Simulation summary

Within MACE-MPA-0 (machine-learned potential), ZnMg3S4 (space group P-43m) is found to have a bulk modulus of 16 GPa.
Ti2Au3 (space group Cmcm, no. 63) (at the lattice parameters of Ti2Pd3) was studied in DFT (r2SCAN), where its mean distance to the nearest neighbour equals 2.713 Å and its mean distance from the Au site to its 12 nearest neighbours equals 2.799 Å.
Within PET-OMAD-S (machine-learned potential), CoRh2Se2O2 (space group Imma, no. 74) (remark: without LO-TO splitting) is found to have a highest zone-center phonon of 529 cm-1.
Cd5Hg2STe6 (space group Cm, no. 8) (biaxial ε∥ = +2.4%, (001) plane) was studied in DFT-PBEsol, where its energy relative to the unstrained cell equals 5.795 meV/atom and its mean in-plane stress, positive in tension equals 1.219 GPa.
Sr2Zn3Ga4Pb (space group P-4m2, no. 115) was studied in DFT (r2SCAN), where its formation energy equals -0.36 eV/atom.
Within hybrid DFT (HSE06), Ti2Nb4Mo8AlAg (space group C2/m) (+0.8% uniaxial strain along [100]) is found to have a density of states within about 0.4 eV of the Fermi level of 0.742 states/eV per atom, an energy relative to the unstrained cell of 0.766 meV/atom and a uniaxial stress, positive in tension of 1.781 GPa.
Cu7In (space group Fm-3m, no. 225) was studied in hybrid DFT (HSE06), where its volume equals 13.2 Å³/atom.
Within BEEF-vdW, LaAgIn2Al (space group I-4m2, no. 119) is found to have a density of states within about 0.2 eV of the Fermi level of 0.303 states/eV per atom.
Within SevenNet-0 (machine-learned potential), MgCd3O4 (space group Cmmm) (Imma order) is found to have a formation energy of -1.42 eV/atom.
Mg3Pb4S7 (space group R-3m, no. 166) (external pressure of 3 GPa) was studied in DFT-PBEsol, where its density of states within about 0.4 eV of the Fermi level equals 0.056 states/eV per atom.
ZrCu3S4 (space group P-43m, no. 215) (at the lattice parameters of ZrAg3S4) was studied in OFR2, where its density of states within about 0.2 eV of the Fermi level equals 1.128 states/eV per atom.
Within DFT (r2SCAN), 5H-BaCrO3 (remark: not the ground state) is found to have a density of states within about 0.4 eV of the Fermi level of 0.454 states/eV per atom, a spin polarisation near the Fermi level of 99.98 % and a largest spin moment on one atom of 2.066 μB.
Within r2SCAN+rVV10, Y2NiZn (space group P4/mmm) is found to have a density of states within about 0.2 eV of the Fermi level of 0.578 states/eV per atom and a mean Fermi velocity of 4.590 10⁵ m/s.
Within r2SCAN+D3(BJ)-ATM, C2F3N (space group P21/c, no. 14) (external pressure of 1.5 GPa) (remark: doubtful) is found to have an electron effective mass of 2.99 m_e.
Within evGW@r2SCAN, chalcopyrite cadmium germanium arsenide (space group I-42d, no. 122) (external pressure of 2 GPa) is found to have a theoretical band gap of 0.70 eV. When CdGeAs2 (I-42d) at ambient pressure is measured, the band gap is 0.53 eV (0 K).
MgAuP (space group P63/mmc, no. 194) was studied in DFT (LDA), where its density of states within about 0.2 eV of the Fermi level equals 0.216 states/eV per atom.